With DFT-HSE06, we obtain for PdVS2 (P-6m2) a density of states within about 0.4 eV of the Fermi energy of 0.389 states/eV per atom.